Compound & System & Method & Remark & ΔE_sw (switching barrier) [meV per formula unit] & Total energy change on polarization reversal with the dopant configuration frozen [meV per formula unit] & Switched charge density along c divided by two (P_s) [μC/cm2] \\
\hline
ZrO2:Gd (Pca2₁, 6.25% cation-site substitution, 1.56% of O sites vacant for charge balance) & (001) film, +1% biaxial strain, Zr30Gd2O63 SQS cell, homogeneous polarization switching via Pbcm with O crossing the cation planes & LDA & not checked against measurements & 145.0 & 13.8 & 67.8 \\